Within DFT-LDA, a two-dimensional crystal of Sn5ZnO6 in #6 (2 monolayers) is found to have a hole conductivity effective mass (directional harmonic mean) of 1.664 m₀.

Mg2InAl3O8 in #8 was studied in DFT (r2SCAN), where its hole conductivity effective mass (directional harmonic mean) equals 3.667 m₀.

Cd6Hg2SeSTe6 in #160 was studied in GLLB-SC, where its hole conductivity effective mass (directional harmonic mean) equals 0.156 m₀.

ScBS3 in #167 was studied in DFT (PBE), where its hole conductivity effective mass (directional harmonic mean) equals 0.572 m₀, its shear modulus (VRH average) equals 32.75 GPa, its aggregate Young's modulus Y (VRH) equals 85.24 GPa, its elastic stiffness c11 equals 137.6 GPa, its elastic stiffness c12 equals 59.53 GPa and its elastic stiffness c13 equals 48.60 GPa.

Within DFT (PBE), ZnSiN2 in #156 is found to have a hole conductivity effective mass (directional harmonic mean) of 0.580 m₀, a shear modulus (VRH average) of 91.52 GPa, an aggregate Young's modulus Y (VRH) of 232.1 GPa, an elastic stiffness c11 of 299.5 GPa and an elastic stiffness c12 of 113.2 GPa.

Within DFT (PBE), Y4Hf2TiSnO14 in #12 is found to have a hole conductivity effective mass (directional harmonic mean) of 1.127 m₀ and an enthalpy of mixing ΔH_mix from the R-3m end members Y4Ti3SnO14 and Y4Hf3SnO14 of 1.453 meV per atom.

Within vdW-DF-C09, a two-dimensional crystal of H4SnN2F2 in #12 (2 monolayers) (remark: doubtful) is found to have a hole conductivity effective mass (directional harmonic mean) of 0.892 m₀.

Within DFT (PBEsol), In3AlP3Sb in Pmm2 is found to have a hole conductivity effective mass (directional harmonic mean) of 0.109 m₀.

A two-dimensional crystal of rucklidgeite (PbBi2Te4) in #166 (2 monolayers) was studied in LAK, where its hole conductivity effective mass (directional harmonic mean) equals 0.348 m₀.

MgCdCl2Br2 in #8 was studied in r²SCAN+rVV10, where its hole conductivity effective mass (directional harmonic mean) equals 1.125 m₀.

Within rev-vdW-DF2, a two-dimensional crystal of ZrSn2S6 in #12 (1L) is found to have a hole conductivity effective mass (directional harmonic mean) of 0.381 m₀.

Within DFT (PBE), Ag4Al3InTe8 in #5 is found to have a hole conductivity effective mass (directional harmonic mean) of 0.203 m₀ and an enthalpy of mixing ΔH_mix from the I-42d end members AgInTe2 and AgAlTe2 of 2.644 meV per atom.